Formula; Symmetry; Functional; ρλ product along the least favorable axis [×10⁻¹⁶ Ω m²]
monoclinic CaNiGe; P21/c, no. 14; r2SCAN; 52.4
orthorhombic Ra4TeI5; Immm, no. 71; r2SCAN+rVV10; 488
tetragonal NiPt3Cu2; P4/mmm, no. 123; r2SCAN; 20.3
tetragonal Cu4Te2SeS; I-42m, no. 121; r2SCAN; 19.3